We ran r2SCAN+rVV10 on a C atom (in C13H17HfO; bonded to 3 C and Hf; one of 2 alike) of reacted Hf(MeCp)2Me(OMe) (split into C13H17HfO (on Mo and O) and CH3 (on Mo)) on Mo(110) with half a monolayer of O adsorbed at three-fold hollows in a (2×1) pattern (adsorption density 0.55 nm⁻²) (remark: other products may be lower) and found that its smallest bonded C–C distance is 1.41 Å, its maximum C–C bond length is 1.49 Å, its d_C-Hf is 2.59 Å and its height along the surface normal, measured from the adsorbate-free slab's topmost heavy atom is 3.0 Å.